Relaxed structures from a DFT study of these cases:
- interstitial S in MoN (Pnma)
- a neutral Mo vacancy in MoN (Pnma)
- S trapped at a vacancy of Mo in MoN (Pnma)
- a neutral N vacancy in MoN (Pnma)
- S trapped at a vacancy of N in MoN (Pnma)
- S migration by the interstitial mechanism in MoN (Pnma); at rest S takes a site of N and pushes that atom out

They can include metastable forms, forms that only their symmetry keeps from distorting, and reference structures, such as a clean host or a free molecule. Many lattices were held, and may come from another functional. Learned potentials proposed many of the starting structures, and made any amorphous part.

A supercell (48 Mo, 48 N and 1 S atoms), relaxed in r2SCAN:
97
Lattice="-5.6243 -8.5706 0 -5.6243 8.5706 0 -5.6243 0 -10.0441" pbc="T T T"
N -12.591 -3.546 -9.703
N -6.956 -0.766 -9.671
N -12.582 -0.678 -9.576
N -12.57 2.129 -9.626
N -6.962 2.168 -9.614
N -12.578 4.994 -9.623
Mo -8.425 0.654 -8.956
Mo -8.431 -5.046 -8.914
Mo -14.059 -2.139 -8.88
Mo -8.449 -2.141 -8.884
Mo -8.441 3.651 -8.941
Mo -14.079 0.788 -8.83
Mo -11.28 -4.913 -8.71
Mo -11.242 -2.179 -8.662
Mo -5.649 0.65 -8.67
Mo -11.238 0.75 -8.697
Mo -11.214 3.543 -8.682
Mo -11.255 6.441 -8.705
N -9.907 -6.397 -8.064
N -9.688 2.126 -8.009
N -9.777 7.833 -7.952
N -9.76 -3.583 -7.949
N -9.768 -0.699 -7.947
N -9.764 5.022 -7.944
N -7.176 -2.178 -7.151
N -7.196 3.629 -7.157
N -12.664 -2.169 -7.125
N -12.74 0.734 -7.116
N -7.101 0.687 -7.148
N -12.623 3.578 -7.123
Mo -8.489 -6.25 -6.5
Mo -11.166 2.087 -6.494
Mo -5.717 2.299 -6.47
Mo -11.255 -3.611 -6.406
Mo -5.678 -0.874 -6.443
Mo -11.232 -0.656 -6.412
Mo -11.246 5.043 -6.434
Mo -8.445 -3.617 -6.171
Mo -14.003 -0.868 -6.233
Mo -8.434 2.073 -6.165
Mo -8.427 -0.667 -6.127
Mo -8.43 5.054 -6.124
N -9.911 -2.143 -5.464
N -9.87 3.581 -5.496
N -9.949 -4.988 -5.415
N -9.898 0.686 -5.413
S -4.303 0.726 -5.447
N -9.951 6.403 -5.392
N -7.709 -6.465 -4.637
N -6.937 -3.606 -4.647
N -12.57 -0.682 -4.63
N -6.967 -0.725 -4.562
N -11.981 2.125 -4.625
N -6.952 2.158 -4.641
N -6.952 5.012 -4.578
Mo -8.439 -2.191 -3.898
Mo -8.415 0.779 -3.894
Mo -8.425 3.52 -3.914
Mo -8.43 6.464 -3.866
Mo -8.506 -4.812 -3.749
Mo -5.541 -4.861 -3.618
Mo -5.636 -2.2 -3.615
Mo -11.242 -2.069 -3.638
Mo -2.807 0.505 -3.593
Mo -11.158 0.577 -3.582
Mo -5.646 3.496 -3.623
Mo -5.67 0.795 -3.53
N -9.866 -3.529 -2.914
N -4.08 -3.538 -2.898
N -4.258 -0.759 -2.879
N -9.683 -0.747 -2.893
N -9.756 2.138 -2.893
N -4.141 2.151 -2.84
N -7.083 -5.036 -2.151
N -7.13 -2.181 -2.077
N -7.174 0.725 -2.083
N -7.135 3.553 -2.063
N -7.105 6.449 -2.13
N -7.023 -7.869 -2.025
Mo -5.606 -6.378 -1.381
Mo -5.619 -3.611 -1.358
Mo -5.649 5.039 -1.385
Mo -11.222 -0.785 -1.338
Mo -5.665 -0.691 -1.343
Mo -5.644 2.106 -1.325
Mo -8.443 -3.673 -1.221
Mo -2.819 -0.752 -1.173
Mo -8.441 -0.706 -1.099
Mo -8.459 2.073 -1.096
Mo -2.814 2.165 -1.132
Mo -8.439 5.096 -1.133
N -4.252 -4.963 -0.412
N -9.891 -2.19 -0.383
N -4.346 -2.127 -0.395
N -9.936 0.682 -0.396
N -4.291 0.705 -0.423
N -4.343 3.559 -0.434

A supercell (48 Mo, 48 N and 1 S atoms), relaxed in r2SCAN:
97
Lattice="-5.6243 -8.5706 0 -5.6243 8.5706 0 -5.6243 0 -10.0441" pbc="T T T"
N -12.582 -3.565 -9.655
N -12.543 4.999 -9.655
N -12.576 -0.713 -9.615
N -6.951 -0.728 -9.629
N -6.888 2.16 -9.561
N -12.687 2.172 -9.52
Mo -8.439 -4.919 -8.893
Mo -8.435 -2.188 -8.935
Mo -14.055 -2.114 -8.901
Mo -14.098 0.656 -8.906
Mo -8.417 0.736 -8.886
Mo -8.429 3.547 -8.909
Mo -11.25 -4.898 -8.669
Mo -11.238 -2.162 -8.665
Mo -11.267 0.802 -8.727
Mo -11.226 3.522 -8.662
Mo -11.252 6.452 -8.7
Mo -5.617 0.654 -8.642
N -9.787 -6.38 -7.979
N -9.756 -0.676 -7.982
N -9.766 5.009 -7.981
N -9.765 -3.56 -7.89
N -9.736 2.111 -7.931
N -9.754 7.795 -7.906
N -12.698 -2.188 -7.152
N -7.188 -2.173 -7.165
N -12.742 0.683 -7.132
N -7.082 0.701 -7.126
N -12.662 3.588 -7.135
N -7.201 3.6 -7.12
Mo -5.69 -0.889 -6.452
Mo -5.679 2.287 -6.468
Mo -11.233 -0.706 -6.422
Mo -11.247 2.051 -6.426
Mo -11.243 5.043 -6.426
Mo -11.251 -3.637 -6.337
Mo -8.376 -6.305 -6.169
Mo -8.417 -3.617 -6.196
Mo -14 -0.847 -6.196
Mo -8.461 -0.662 -6.141
Mo -8.444 2.062 -6.149
Mo -8.465 5.049 -6.148
N -9.909 -2.173 -5.468
N -9.922 3.536 -5.474
N -9.904 -4.99 -5.394
N -9.943 0.721 -5.399
S -4.348 0.707 -5.394
N -9.954 6.439 -5.397
N -6.915 -6.426 -4.647
N -6.863 -3.526 -4.639
N -12.474 -0.763 -4.642
N -7.022 -0.739 -4.624
N -6.948 2.162 -4.614
N -7.064 5.049 -4.625
Mo -8.325 -4.829 -3.932
Mo -8.436 -2.196 -3.925
Mo -2.639 0.558 -3.856
Mo -8.453 0.778 -3.879
Mo -8.447 3.502 -3.909
Mo -8.443 6.493 -3.886
Mo -5.686 3.769 -3.763
Mo -11.239 -2.196 -3.686
Mo -5.593 -5.058 -3.637
Mo -5.616 -2.08 -3.613
Mo -11.204 0.775 -3.607
Mo -5.784 0.577 -3.496
N -9.732 -3.595 -2.901
N -4.136 -3.571 -2.945
N -9.763 -0.744 -2.948
N -9.749 2.171 -2.866
N -4.781 2.183 -2.912
N -3.442 2.168 -2.904
N -4.128 -0.646 -2.835
N -7.093 -4.972 -2.087
N -7.106 -2.144 -2.097
N -7.087 3.537 -2.102
N -7.132 6.418 -2.13
N -7.02 -7.876 -2.019
N -7.267 0.676 -2.004
Mo -5.612 -6.354 -1.356
Mo -5.62 -3.627 -1.413
Mo -11.243 -0.803 -1.406
Mo -5.632 5.039 -1.399
Mo -5.641 -0.695 -1.296
Mo -5.755 1.973 -1.185
Mo -8.451 -3.544 -1.124
Mo -8.463 -0.811 -1.109
Mo -2.812 -0.706 -1.099
Mo -8.474 2.209 -1.078
Mo -8.435 4.973 -1.148
Mo -2.731 2.125 -1.006
N -4.292 3.524 -0.454
N -4.316 -4.952 -0.356
N -9.956 -2.172 -0.366
N -4.301 -2.148 -0.436
N -9.925 0.694 -0.439
N -4.253 0.72 -0.402

A supercell (48 Mo, 48 N and 1 S atoms), relaxed in r2SCAN:
97
Lattice="-5.6243 -8.5706 0 -5.6243 8.5706 0 -5.6243 0 -10.0441" pbc="T T T"
N -12.593 -0.682 -9.661
N -6.907 -0.716 -9.653
N -12.546 -3.543 -9.64
N -6.95 2.138 -9.588
N -12.56 2.154 -9.582
N -12.612 5.011 -9.621
Mo -8.446 -5.029 -8.915
Mo -14.055 -2.153 -8.947
Mo -8.426 -2.072 -8.907
Mo -8.433 0.655 -8.909
Mo -8.413 3.663 -8.9
Mo -14.065 0.797 -8.832
Mo -11.252 -2.068 -8.702
Mo -11.221 0.678 -8.668
Mo -5.638 0.751 -8.685
Mo -11.246 3.638 -8.672
Mo -11.223 6.388 -8.673
Mo -11.239 -5.034 -8.627
N -9.756 2.179 -7.976
N -9.764 7.877 -7.971
N -9.789 -6.418 -7.892
N -9.765 -3.534 -7.941
N -9.741 -0.733 -7.918
N -9.729 4.989 -7.923
N -12.797 -2.133 -7.166
N -7.045 -2.119 -7.173
N -12.619 0.65 -7.145
N -7.194 0.668 -7.133
N -12.757 3.577 -7.141
N -7.115 3.574 -7.142
Mo -11.332 -3.429 -6.472
Mo -11.238 -0.798 -6.414
Mo -5.627 -0.669 -6.425
Mo -5.73 1.97 -6.431
Mo -11.25 2.216 -6.427
Mo -11.234 4.949 -6.42
Mo -8.376 -6.642 -6.288
Mo -8.338 -3.425 -6.164
Mo -14.057 -0.698 -6.224
Mo -8.456 -0.779 -6.142
Mo -8.469 2.206 -6.149
Mo -8.476 4.93 -6.123
N -9.271 -5.034 -5.458
N -9.931 0.724 -5.466
N -9.922 6.449 -5.471
N -10.609 -5.017 -5.421
N -9.947 -2.214 -5.387
N -4.309 0.685 -5.434
N -9.947 3.542 -5.391
N -6.961 -6.403 -4.652
N -12.508 -0.746 -4.654
N -6.795 -3.485 -4.622
N -7 -0.723 -4.623
N -6.981 2.11 -4.595
N -7.04 5.031 -4.6
Mo -2.757 0.555 -3.959
Mo -8.437 -2.15 -3.859
Mo -8.465 0.779 -3.914
Mo -8.469 3.491 -3.87
Mo -8.441 6.489 -3.931
Mo -8.242 -4.716 -3.789
Mo -5.684 0.601 -3.668
Mo -11.256 0.77 -3.651
Mo -5.599 -5.068 -3.604
Mo -11.254 -2.186 -3.614
Mo -5.608 -2.056 -3.649
Mo -5.786 3.684 -3.562
N -4.145 -3.554 -2.954
N -9.784 -0.71 -2.961
S -4.083 2.194 -2.97
N -9.783 -3.567 -2.9
N -4.106 -0.721 -2.888
N -9.76 2.105 -2.86
N -7.131 -7.885 -2.097
N -7.128 -2.141 -2.11
N -7.117 0.708 -2.101
N -7.11 6.422 -2.1
N -7.014 -5.026 -1.993
N -7.215 3.565 -2.018
Mo -5.633 -6.519 -1.359
Mo -5.605 -3.507 -1.393
Mo -5.64 -0.766 -1.381
Mo -11.251 -0.679 -1.402
Mo -5.697 2.199 -1.282
Mo -5.643 4.957 -1.333
Mo -8.422 -3.653 -1.172
Mo -2.813 -0.764 -1.141
Mo -8.45 -0.697 -1.134
Mo -8.461 2.063 -1.1
Mo -8.46 5.064 -1.095
Mo -2.796 2.184 -1
N -4.302 -5.021 -0.427
N -9.918 -2.183 -0.449
N -4.321 -2.104 -0.369
N -4.288 0.701 -0.426
N -4.304 3.591 -0.357
N -9.929 0.699 -0.35

A supercell (48 Mo, 48 N and 1 S atoms), relaxed in r2SCAN:
97
Lattice="-5.6243 -8.5706 0 -5.6243 8.5706 0 -5.6243 0 -10.0441" pbc="T T T"
N -12.572 -3.527 -9.66
N -6.922 -0.741 -9.661
N -12.601 -0.687 -9.644
N -12.537 2.149 -9.597
N -7.02 2.125 -9.63
N -12.585 4.999 -9.632
Mo -8.442 -5.039 -8.91
Mo -14.071 -2.14 -8.896
Mo -8.439 -2.134 -8.851
Mo -8.453 0.618 -8.937
Mo -8.437 3.647 -8.948
Mo -14.068 0.793 -8.842
Mo -11.277 -5.021 -8.68
Mo -11.264 -2.083 -8.708
Mo -11.218 0.655 -8.682
Mo -5.66 0.758 -8.718
Mo -11.235 3.637 -8.681
Mo -11.237 6.372 -8.688
N -9.809 -3.57 -7.971
N -9.761 2.156 -7.992
N -9.791 7.878 -8.003
N -9.805 -6.386 -7.933
N -9.746 -0.747 -7.913
N -9.734 4.992 -7.908
N -12.779 -2.146 -7.162
N -7.048 -2.129 -7.157
N -12.602 0.64 -7.157
N -7.207 0.676 -7.166
N -12.729 3.609 -7.183
N -7.165 3.605 -7.167
Mo -11.327 -3.45 -6.461
Mo -5.666 -0.718 -6.501
Mo -5.794 2.099 -6.52
Mo -8.3 -6.559 -6.386
Mo -11.233 -0.791 -6.41
Mo -11.243 2.208 -6.415
Mo -11.24 4.929 -6.377
Mo -8.401 -3.38 -6.31
Mo -14.016 -0.735 -6.23
Mo -8.446 -0.761 -6.139
Mo -8.486 2.192 -6.146
Mo -8.468 4.947 -6.118
N -9.926 0.708 -5.463
N -9.933 6.405 -5.468
N -10.521 -4.998 -5.415
N -9.171 -5.013 -5.395
N -9.94 -2.182 -5.399
S -4.331 0.766 -5.381
N -9.942 3.56 -5.392
N -6.934 -6.436 -4.568
N -6.963 -3.585 -4.631
N -12.552 -0.732 -4.649
N -6.977 -0.734 -4.574
N -6.99 2.127 -4.615
N -7.002 5.006 -4.557
Mo -8.43 -2.21 -3.887
Mo -8.449 0.746 -3.917
Mo -8.456 3.506 -3.878
Mo -8.44 6.481 -3.924
Mo -2.738 0.624 -3.74
Mo -8.347 -4.94 -3.57
Mo -5.61 -4.949 -3.637
Mo -5.622 -2.186 -3.647
Mo -11.24 -2.107 -3.618
Mo -11.234 0.65 -3.644
Mo -5.673 0.746 -3.497
Mo -5.714 3.524 -3.543
N -9.841 -3.6 -2.937
N -4.101 -3.549 -2.924
N -9.733 -0.731 -2.922
N -4.188 -0.733 -2.9
N -9.784 2.119 -2.905
N -4.154 2.16 -2.897
N -7.072 -7.857 -2.056
N -7.129 -2.161 -2.109
N -7.163 0.725 -2.052
N -7.11 6.453 -2.109
N -6.964 -4.992 -1.97
N -7.195 3.554 -2.038
Mo -5.605 -6.489 -1.379
Mo -5.599 -3.497 -1.369
Mo -5.651 -0.766 -1.359
Mo -11.239 -0.689 -1.361
Mo -5.66 4.972 -1.375
Mo -5.647 2.19 -1.308
Mo -8.438 -3.634 -1.198
Mo -2.813 -0.707 -1.192
Mo -2.82 2.217 -1.173
Mo -8.455 -0.726 -1.124
Mo -8.451 2.091 -1.083
Mo -8.45 5.073 -1.101
N -4.297 -4.995 -0.424
N -9.928 -2.187 -0.435
N -4.299 -2.087 -0.368
N -9.911 0.703 -0.366
N -4.301 0.725 -0.449
N -4.326 3.592 -0.407

A supercell (48 Mo, 48 N and 1 S atoms), relaxed in r2SCAN:
97
Lattice="-5.6243 -8.5706 0 -5.6243 8.5706 0 -5.6243 0 -10.0441" pbc="T T T"
N -12.555 -0.709 -9.671
N -6.963 2.102 -9.658
N -12.624 -3.55 -9.621
N -6.951 -0.735 -9.636
N -12.587 2.141 -9.594
N -12.552 5.01 -9.637
Mo -8.437 -4.955 -8.938
Mo -14.071 -2.051 -8.905
Mo -14.056 0.678 -8.873
Mo -8.451 0.708 -8.909
Mo -8.434 3.51 -8.936
Mo -8.439 -2.212 -8.84
Mo -11.261 -4.993 -8.697
Mo -11.274 -2.147 -8.694
Mo -11.237 0.696 -8.674
Mo -5.639 0.688 -8.742
Mo -11.251 3.581 -8.687
Mo -11.225 6.418 -8.662
N -9.746 -6.426 -8
N -9.764 -0.752 -7.955
N -9.794 2.147 -7.979
N -9.737 4.977 -7.961
N -9.796 -3.59 -7.921
N -9.77 7.884 -7.936
N -7.167 0.704 -7.177
N -12.762 3.583 -7.177
N -7.113 3.565 -7.176
N -12.816 -2.115 -7.143
N -7.014 -2.092 -7.14
N -12.635 0.662 -7.137
Mo -11.339 -3.44 -6.455
Mo -5.669 2.029 -6.549
Mo -11.252 -0.793 -6.419
Mo -5.623 -0.639 -6.431
Mo -11.264 2.229 -6.4
Mo -11.257 4.931 -6.399
Mo -8.391 -6.628 -6.313
Mo -8.377 -3.369 -6.295
Mo -8.447 -0.759 -6.196
Mo -14.06 -0.674 -6.153
Mo -8.53 2.212 -6.238
Mo -8.47 4.944 -6.157
N -9.954 0.702 -5.47
N -9.933 6.431 -5.469
N -10.515 -4.982 -5.42
N -9.166 -4.997 -5.39
N -9.943 -2.175 -5.403
N -4.308 0.731 -5.421
N -9.956 3.587 -5.392
N -6.938 -0.73 -4.656
N -6.959 -6.423 -4.639
N -6.963 -3.569 -4.57
N -12.594 -0.705 -4.584
S -6.956 2.124 -4.573
N -6.974 5.044 -4.625
Mo -8.437 -2.094 -3.886
Mo -8.515 0.558 -3.896
Mo -2.809 0.79 -3.89
Mo -8.454 6.392 -3.918
Mo -8.509 3.725 -3.838
Mo -8.342 -5.084 -3.567
Mo -5.624 -5.071 -3.641
Mo -11.257 -2.175 -3.616
Mo -5.628 -2.089 -3.648
Mo -5.568 0.56 -3.572
Mo -11.259 0.769 -3.65
Mo -5.658 3.72 -3.494
N -9.715 -3.555 -2.93
N -4.199 -3.526 -2.897
N -9.826 -0.737 -2.909
N -4.059 -0.743 -2.893
N -9.729 2.119 -2.917
N -4.217 2.158 -2.917
N -7.135 -7.838 -2.106
N -7.125 -2.134 -2.112
N -7.087 0.661 -2.082
N -7.115 6.417 -2.098
N -6.967 -5.011 -1.961
N -7.164 3.615 -2.026
Mo -5.595 -6.503 -1.365
Mo -5.616 -3.5 -1.371
Mo -11.272 -0.671 -1.392
Mo -5.645 2.17 -1.355
Mo -5.621 -0.774 -1.342
Mo -5.621 5.002 -1.299
Mo -8.429 -3.649 -1.183
Mo -8.441 -0.714 -1.165
Mo -2.816 2.206 -1.181
Mo -2.818 -0.737 -1.121
Mo -8.428 2.079 -1.105
Mo -8.443 5.067 -1.119
N -4.287 -4.999 -0.451
N -9.918 -2.151 -0.426
N -9.909 0.676 -0.385
N -4.301 0.73 -0.445
N -4.318 3.566 -0.407
N -4.297 -2.134 -0.345

A supercell (48 Mo, 48 N and 1 S atoms), relaxed in r2SCAN:
97
Lattice="-5.6243 -8.5706 0 -5.6243 8.5706 0 -5.6243 0 -10.0441" pbc="T T T"
N -12.555 -3.577 -9.655
N -12.57 -0.713 -9.628
N -6.94 -0.737 -9.635
N -12.573 4.988 -9.635
N -12.441 2.127 -9.546
N -7.046 2.134 -9.536
Mo -8.434 -2.111 -8.952
Mo -14.05 -2.201 -8.925
Mo -8.432 0.625 -8.904
Mo -8.456 3.639 -8.942
Mo -8.418 -5.041 -8.822
Mo -13.979 0.766 -8.776
Mo -11.242 -2.137 -8.662
Mo -11.245 6.394 -8.679
Mo -11.258 -5.029 -8.638
Mo -11.216 0.644 -8.639
Mo -11.234 3.635 -8.634
Mo -5.658 0.733 -8.487
N -9.771 2.138 -8.001
N -9.772 -6.427 -7.865
N -9.749 -3.593 -7.946
N -9.74 -0.766 -7.911
N -9.739 5.03 -7.915
N -9.761 7.852 -7.927
N -7.137 -2.151 -7.176
N -12.742 -2.139 -7.124
N -12.704 0.711 -7.081
N -12.706 3.568 -7.078
N -7.138 3.589 -7.147
N -7.163 0.698 -7.042
Mo -11.255 -3.585 -6.411
Mo -5.636 -0.773 -6.377
Mo -11.25 -0.718 -6.41
Mo -11.227 2.116 -6.425
Mo -5.648 2.202 -6.355
Mo -11.258 5.063 -6.418
Mo -8.429 -6.471 -6.154
Mo -8.432 -0.814 -6.176
Mo -8.453 2.201 -6.191
Mo -8.435 4.993 -6.198
Mo -8.451 -3.554 -6.141
Mo -14.079 -0.661 -6.132
N -9.873 0.634 -5.538
N -9.958 3.661 -5.498
N -9.926 -5.028 -5.43
N -9.952 -2.143 -5.416
N -4.339 0.744 -5.421
N -9.917 6.419 -5.429
N -6.905 -6.428 -4.619
N -6.957 -3.563 -4.625
N -6.878 -0.763 -4.609
N -12.611 -0.704 -4.624
N -7.028 2.161 -4.612
N -6.901 5.002 -4.634
Mo -8.417 0.582 -4.031
Mo -8.419 3.693 -4.009
Mo -8.442 -5.049 -3.91
Mo -8.434 -2.09 -3.87
Mo -2.821 0.785 -3.891
Mo -8.44 6.366 -3.906
Mo -5.662 -4.887 -3.689
Mo -11.261 -2.097 -3.691
Mo -11.301 0.599 -3.665
Mo -5.604 -2.197 -3.629
Mo -5.641 0.787 -3.642
N -9.8 2.092 -3.619
Mo -5.611 3.509 -3.614
N -9.775 -3.555 -2.956
N -4.145 -0.679 -2.955
N -4.104 -3.601 -2.878
N -9.749 -0.736 -2.909
N -4.129 2.122 -2.886
N -9.75 2.307 -2.337
N -7.102 -7.846 -2.126
N -7.212 -4.952 -2.122
N -7.061 -2.153 -2.117
N -7.16 0.72 -2.109
N -7.074 3.584 -2.112
N -7.194 6.4 -2.13
Mo -5.635 -3.606 -1.375
Mo -11.309 -0.875 -1.439
Mo -5.626 -0.643 -1.407
Mo -5.628 2.067 -1.369
Mo -5.637 5.051 -1.423
Mo -5.766 -6.196 -1.281
Mo -8.453 -3.503 -1.152
Mo -8.388 -0.826 -1.155
Mo -2.826 -0.649 -1.137
Mo -2.849 2.076 -1.093
Mo -8.449 4.944 -1.086
Mo -8.326 2.279 -1.029
N -4.299 -2.133 -0.452
N -4.304 3.587 -0.451
N -9.951 -2.167 -0.388
S -10.003 0.713 -0.359
N -4.315 0.681 -0.361
N -4.317 -4.956 -0.283

A supercell (48 Mo, 48 N and 1 S atoms), relaxed in r2SCAN:
97
Lattice="-5.6243 -8.5706 0 -5.6243 8.5706 0 -5.6243 0 -10.0441" pbc="T T T"
N -12.568 -3.547 -9.632
N -12.599 -0.705 -9.636
N -6.935 -0.733 -9.631
N -12.601 2.135 -9.631
N -6.932 2.164 -9.637
N -12.564 4.977 -9.637
Mo -14.154 0.711 -9.15
Mo -11.121 0.712 -9.106
Mo -8.439 -4.988 -8.927
Mo -8.424 -2.167 -8.905
Mo -14.064 -2.143 -8.928
Mo -8.409 0.722 -8.903
Mo -8.424 3.585 -8.905
Mo -11.236 -2.153 -8.661
Mo -5.63 0.719 -8.679
Mo -11.237 3.589 -8.66
Mo -11.259 -4.969 -8.64
Mo -11.259 6.393 -8.639
N -9.804 -6.399 -7.986
N -9.727 -0.748 -7.983
N -9.732 2.178 -7.979
N -9.808 7.829 -7.986
N -9.742 -3.575 -7.915
N -9.739 5.005 -7.916
S -13.216 0.715 -7.151
N -11.636 0.714 -7.189
N -7.112 0.717 -7.16
N -12.745 -2.134 -7.137
N -7.111 -2.147 -7.084
N -12.745 3.567 -7.136
N -7.111 3.574 -7.083
Mo -11.252 -3.543 -6.391
Mo -5.639 -0.656 -6.425
Mo -5.639 2.086 -6.423
Mo -11.252 4.973 -6.389
Mo -11.165 -0.957 -6.184
Mo -8.422 -0.628 -6.152
Mo -8.422 2.058 -6.15
Mo -11.163 2.388 -6.187
Mo -8.432 -3.611 -6.12
Mo -8.432 5.042 -6.122
Mo -8.537 -6.196 -6.046
Mo -8.537 7.627 -6.043
N -10.032 -4.937 -5.374
N -9.813 -2.191 -5.407
N -4.311 0.714 -5.394
N -9.812 3.622 -5.406
N -10.031 6.367 -5.374
N -9.912 0.714 -5.344
N -6.982 -6.417 -4.593
N -6.943 -3.592 -4.603
N -12.609 -0.726 -4.588
N -6.92 -0.699 -4.603
N -6.922 2.127 -4.598
N -6.942 5.021 -4.607
Mo -8.405 -2.135 -3.882
Mo -8.418 0.709 -3.866
Mo -2.834 0.72 -3.879
Mo -8.406 3.573 -3.881
Mo -8.454 -4.97 -3.811
Mo -8.453 6.389 -3.812
Mo -5.619 -5.004 -3.677
Mo -11.243 -2.143 -3.676
Mo -5.628 -2.203 -3.629
Mo -11.255 0.717 -3.644
Mo -5.61 0.711 -3.615
Mo -5.628 3.637 -3.628
N -4.123 -3.599 -2.875
N -9.742 -3.543 -2.876
N -4.156 -0.751 -2.923
N -9.755 -0.715 -2.944
N -9.75 2.143 -2.945
N -4.162 2.18 -2.923
N -7.111 -7.854 -2.082
N -7.101 -4.956 -2.127
N -7.116 -2.118 -2.077
N -7.122 0.713 -2.084
N -7.115 3.548 -2.077
N -7.101 6.382 -2.126
Mo -5.64 -6.383 -1.422
Mo -11.265 -0.758 -1.423
Mo -5.622 -0.678 -1.353
Mo -5.625 2.105 -1.353
Mo -5.626 -3.543 -1.34
Mo -5.625 4.972 -1.339
Mo -8.461 -0.748 -1.189
Mo -8.462 2.176 -1.187
Mo -8.439 -3.584 -1.114
Mo -2.784 -0.782 -1.131
Mo -2.786 2.211 -1.135
Mo -8.44 5.012 -1.116
N -4.133 0.715 -0.568
N -10.03 0.715 -0.521
N -4.317 -4.988 -0.405
N -9.941 -2.153 -0.406
N -4.291 -2.143 -0.396
N -4.292 3.571 -0.396

A supercell (48 Mo, 48 N and 1 S atoms), relaxed in r2SCAN:
97
Lattice="-5.6243 -8.5706 0 -5.6243 8.5706 0 -5.6243 0 -10.0441" pbc="T T T"
N -12.506 -3.465 -9.691
N -6.914 -0.721 -9.683
N -12.542 2.174 -9.671
N -12.53 -0.685 -9.599
N -6.951 2.149 -9.632
N -12.556 4.95 -9.617
Mo -14.088 0.768 -9.066
Mo -8.397 -2.147 -8.95
Mo -8.399 0.649 -8.981
Mo -8.373 3.737 -9.018
Mo -8.444 -5.039 -8.895
Mo -14.04 -2.161 -8.864
Mo -11.116 0.795 -8.811
Mo -11.258 -4.951 -8.671
Mo -11.216 3.549 -8.671
Mo -11.249 6.457 -8.668
Mo -11.216 -2.19 -8.645
Mo -5.616 0.671 -8.634
N -9.444 2.293 -8.255
N -9.83 -6.4 -7.962
N -9.655 -0.824 -8.011
N -9.768 5.029 -7.961
N -9.769 7.836 -7.951
N -9.736 -3.598 -7.945
N -7.126 0.683 -7.157
N -12.777 3.589 -7.152
N -7.118 -2.153 -7.107
N -12.686 -2.126 -7.117
S -12.9 0.742 -7.108
N -7.157 3.594 -7.136
N -10.482 1.044 -6.953
Mo -11.279 -3.626 -6.427
Mo -5.646 -0.72 -6.402
Mo -5.743 2.162 -6.436
Mo -11.261 5.032 -6.446
Mo -11.145 -0.746 -6.303
Mo -8.709 1.911 -6.315
Mo -8.468 -3.61 -6.158
Mo -8.618 -6.288 -6.052
Mo -8.427 -0.708 -6.12
Mo -11.472 2.433 -6.105
Mo -8.451 5.04 -6.143
Mo -8.511 7.673 -6.089
N -10.031 -4.938 -5.364
N -9.912 -2.169 -5.439
N -4.339 0.707 -5.422
N -9.876 3.569 -5.441
N -9.991 6.378 -5.385
N -9.693 0.603 -5.069
N -6.936 -3.577 -4.646
N -12.57 -0.737 -4.63
N -6.94 -0.716 -4.555
N -6.961 2.106 -4.636
N -6.964 4.982 -4.603
N -7.068 -6.424 -4.474
Mo -8.423 -2.201 -3.897
Mo -2.844 0.642 -3.885
Mo -8.429 3.465 -3.92
Mo -8.433 6.433 -3.856
Mo -8.46 -4.897 -3.842
Mo -5.621 -4.984 -3.627
Mo -5.615 -2.211 -3.638
Mo -11.244 -2.096 -3.626
Mo -11.246 0.658 -3.622
Mo -8.381 0.726 -3.612
Mo -5.625 0.753 -3.621
Mo -5.638 3.555 -3.63
N -4.088 -3.607 -2.91
N -9.793 -3.549 -2.893
N -9.738 -0.744 -2.885
N -4.171 -0.745 -2.92
N -9.8 2.138 -2.897
N -4.11 2.162 -2.936
N -7.136 -7.876 -2.124
N -7.104 -4.937 -2.071
N -7.121 -2.126 -2.144
N -7.136 3.554 -2.139
N -7.114 6.433 -2.082
N -6.975 0.753 -1.961
Mo -5.646 -6.453 -1.391
Mo -5.611 -3.471 -1.353
Mo -5.61 -0.77 -1.384
Mo -11.254 -0.681 -1.371
Mo -5.592 2.232 -1.376
Mo -5.637 4.957 -1.38
Mo -8.423 -0.692 -1.182
Mo -2.801 -0.672 -1.171
Mo -2.791 2.113 -1.158
Mo -8.441 2.205 -1.179
Mo -8.429 -3.437 -1.148
Mo -8.434 4.93 -1.118
N -4.308 0.716 -0.47
N -4.342 -4.997 -0.407
N -9.948 -2.108 -0.392
N -4.249 -2.149 -0.411
N -9.969 0.73 -0.447
N -4.245 3.631 -0.439
